LaO [Fm-3m], (110) surface, 9.0 Å film / PBE+D4 (remark: doubtful: it includes the strain energy of another functional's geometry) / surface energy: 1.58 J/m2
Pd2GeSi [Pmn21], (100) surface, 5.2 Å film / PBE / work function: 4.53 eV
Cs2RbI3 [I4/mmm], (110) surface, 11.3 Å film / PBE+D3 (remark: doubtful: it includes the strain energy of another functional's geometry) / surface energy: 0.14 J/m2
α-Si₃N₄, point defect V_N (q = 0) (site 2 of 4), in the nitrogen-rich limit, using a cell of 28 atoms / PBEsol+D3 (remark: doubtful: it includes the strain energy of another functional's geometry) / formation energy: 6.18 eV